First-principles data

Calculations on calcite-type FeBO3 with r²SCAN+rVV10 yield a maximum altermagnetic splitting ΔE_max of 0.39 eV, an average altermagnetic (AM) splitting of opposite-spin bands of 0.067 eV and a stabilization energy of the best altermagnetic state over the best non-altermagnetic state of 76.8 meV per magnetic atom.

Calculations on SrCaTc2O6 (Pmc21) with DFT-r2SCAN yield a maximum altermagnetic splitting ΔE_max of 0.14 eV, an average altermagnetic (AM) splitting of opposite-spin bands of 0.013 eV and a stabilization energy of the best altermagnetic state over the best non-altermagnetic state of 21.3 meV per magnetic atom.

With r²SCAN+U, we obtain for FeCl2 (Pnnm) a maximum altermagnetic splitting ΔE_max of 0.37 eV, an average altermagnetic (AM) splitting of opposite-spin bands of 0.061 eV and a stabilization energy of the best altermagnetic state over the best non-altermagnetic state of 13.5 meV per magnetic atom.

Calculations on LiFeO2 (Pnnm) with DFT-r2SCAN yield a maximum altermagnetic splitting ΔE_max of 0.78 eV, an average altermagnetic (AM) splitting of opposite-spin bands of 0.164 eV and a stabilization energy of the best altermagnetic state over the best non-altermagnetic state of 112.7 meV per magnetic atom.